hexagonal CuLaSi (space group P6_3/mmc, No. 194), neutral point defect V_La, La-rich limit | DFT (r2SCAN) | unrelaxed formation energy 4.62 eV | change of net moment 0.0 μB
Nb2P4O15 (space group P21) | r2SCAN with HSE06 band edges (remark: only lower bounds) | p type limit above valence band 2.06 eV | n type limit below conduction band 0.35 eV
orthorhombic SnCdCu2Se2S2 (space group Fmm2, No. 42), point defect N_Se | r2SCAN with HSE06 band edges | transition level above valence band (0/-1) 0.08 eV | transition level below conduction band (0/-1) 0.78 eV
orthorhombic Bi2La4S9 (space group Pnma, No. 62), point defect Sn_Bi, 4c site (0.43, 0.25, 0.44), most favorable growth conditions for this defect | r2SCAN+rVV10 with HSE06 band edges | formation energy with Fermi level at valence band top (charge +1) 0.10 eV | formation energy with Fermi level at valence band top (charge 0) 0.88 eV | formation energy with Fermi level at valence band top (charge -1) 1.67 eV
monoclinic BiSb7Te12 (space group C2/m, No. 12), point defect Sb_i, defect formation energy minimized over growth conditions | r2SCAN+rVV10 with HSE06 band edges (remark: further charges may be stable) | formation energy with Fermi level at valence band top (charge +3) 1.16 eV | formation energy with Fermi level at valence band top (charge +1) 1.87 eV
MgSeO3 (space group Pnma), C on O's site, site 8d at 0.18 0.08 0.36 | DD-RSH-CAM | transition level above valence band (+4/+2) 2.51 eV | transition level below conduction band (+4/+2) 4.59 eV | transition level above valence band (+2/+1) 2.74 eV | transition level below conduction band (+2/+1) 4.36 eV | transition level above valence band (-1/-2) 3.98 eV | transition level below conduction band (-1/-2) 3.12 eV
monoclinic C22H14 (space group P2_1, No. 4), point defect Al_C, site at 0.45 0.62 0.85, multiplicity 2, Wyckoff letter a | r2SCAN+rVV10 with HSE06 band edges | zero phonon line (hole capture at charge -1) 1.96 eV | relaxation energy (hole capture at charge -1) 0.12 eV | mean phonon energy (hole capture at charge -1) 104 meV | classical barrier to nonradiative capture (hole capture at charge -1) 7.35 eV | emission peak if radiative (hole capture at charge -1) 1.84 eV | emission width at 300 K (hole capture at charge -1) 0.26 eV
triclinic VYSe2S2 (space group P-1, No. 2) | hybrid DFT (HSE06) | calculated layer band gap 2.03 eV